DFT results

BaCr2AsO10 (space group P-1, No. 2); r2SCAN; stiffness coefficient c45 -3.3 GPa; stiffness coefficient c46 -1.7 GPa; stiffness coefficient c56 -0.6 GPa
Hf3Zr2Pt2 (space group C2/m, No. 12); r2SCAN; stiffness coefficient c11 199 GPa; stiffness coefficient c12 97.0 GPa; stiffness coefficient c13 111 GPa; stiffness coefficient c22 180 GPa; stiffness coefficient c23 109 GPa; stiffness coefficient c33 206 GPa